Formula & Space group & Method & Result \\
\hline
sodium manganese selenide (Na2MnSe2) & Ibam & r2SCAN meta-GGA & mean atomic volume 24 Å3/atom \\
L10 iron platinum & - & r2SCAN meta-GGA & calculated energy gap 0.0 eV \\
barite-type lead sulfate & - & HSE06 hybrid DFT & electron complexity factor (HSE06) 2.5; minimum eigenvalue of the electron effective mass tensor at the HSE06 level 0.87 m_e; HSE06 conduction-band effective mass in the heavy-mass direction 2.05 m_e; min[E_CB2(k) − E_CB1(k)] for k near the CBM (HSE06) 0.00 eV; assured electron complexity factor (HSE06) 2.5; assured conduction-band density of states effective mass at the HSE06 level 2.29 m_e \\
BeGe2N4Zn & Pc & HSE06 hybrid DFT & electron complexity factor (HSE06) 1; minimum eigenvalue of the electron effective mass tensor at the HSE06 level 0.27 m_e; HSE06 conduction-band effective mass in the heavy-mass direction 0.30 m_e; min[E_CB2(k) − E_CB1(k)] for k near the CBM (HSE06) 1.87 eV; assured electron complexity factor (HSE06) 1; assured conduction-band density of states effective mass at the HSE06 level 0.28 m_e \\